First-principles data

[hybrid DFT (HSE06)] F on N's site with added H near the interface of Al2O3 on GaN(0001), 4.7 Å into the GaN from interface 1, the Ga face, (0001), of GaN against Al2O3 (remark: one site in one model; its depth differs with its charge; not checked against measurements): E_b,H (positive if bound) w.r.t. interstitial H 5.1 Å into GaN at E_F = E_V(GaN) = -0.39 eV
[harmonic transition-state theory on rev-vdW-DF2] SiI3* → SiI2* + I* on Si-terminated HfSi(210) (b < c < a) (remark: this method missed its lab check on barriers; an adsorbate has partly split; further bonds break past the saddle): log10(k_1/s⁻¹), forward step, T = 200 °C = 12.1, log10(k_1/s⁻¹), forward step, T = 300 °C = 12.1, log10(k_1/s⁻¹), forward step, T = 400 °C = 12.1
[transition-state theory with Eckart tunneling on ωB97M-V//ωB97X-D3(BJ)] gas-phase silylation Ir(acac)3 + SiH4 → Ir(SiH3)(acac)2 + Hacac, Hacac: acetylacetone (enol), acac: acetylacetonate (remark: not checked against measurements; part of the path wasn't followed, so the barrier may be higher): log10 rate constant (cm3 molecule-1 s-1, 100 °C, high-P limit) = -25.3, log10 rate constant (cm3 molecule-1 s-1, 200 °C, high-P limit) = -22.6, log10 rate constant (cm3 molecule-1 s-1, 300 °C, high-P limit) = -20.8, log10 rate constant (cm3 molecule-1 s-1, 400 °C, high-P limit) = -19.5
[DFT (r2SCAN)] W diffusing along a symmetric Σ5 (310)[001] tilt boundary in BCC molybdenum (remark: this method missed its lab check): solute segregation energy from the preferred site in bulk molybdenum (negative for binding) = 0.00 eV
[rev-vdW-DF2] RhCl(CO) on Si-terminated MnP-type RhSi(011) (cell axes b < a < c) pre-covered with 3.8 Cl/nm², in-plane cell area 1.58 nm² (remark: this method missed its lab check on clean surfaces): formation energy relative to Rh(s), CH4(g), H2O(g), HCl(g) and H2(g) = 0.30 eV
[harmonic transition-state theory on r2SCAN+rVV10//rev-vdW-DF2] splitting of chemisorbed CH3CH2CH2 into adsorbed CH3CHCH2 and a hydrogen adatom on Si-terminated Mo5Si3(110) (remark: the same calculation in rev-vdW-DF2 missed its lab check on barriers): log10(k_1/s⁻¹), forward step, T = 200 °C = 1.4, log10(k_1/s⁻¹), forward step, T = 300 °C = 3.3, log10(k_1/s⁻¹), forward step, T = 400 °C = 4.8, common logarithm of the rate constant of the back reaction in s⁻¹ per site, at 300 °C and unit coverages = -0.7
[rev-vdW-DF2] reaction Ru(chd)(CO)3* → Ru(CO)3* + chd* on Al-terminated RuAl(100) precovered with 1.2 chd per nm², 1.61 nm² cell, chd: 1,3-cyclohexadiene (remark: this method missed its lab check on clean surfaces' barriers; a lower path may have been missed; DFT didn't follow the whole path): forward activation barrier from the adsorbed reactant = 0.66 eV
[r2SCAN+rVV10 on rev-vdW-DF2 geometries] bare (1-102) surface of α-Al2O3, ordered monolayer of the amine C4H11N (R-NH2 → RNH2*, R = butyl), surface density 2.74 molecules per nm², 2 in each cell (remark: this kind of calculation missed its lab check; such changes were mostly too negative): work function shift ΔΦ on coating (vacuum-level step, excluding band bending) = -1.88 eV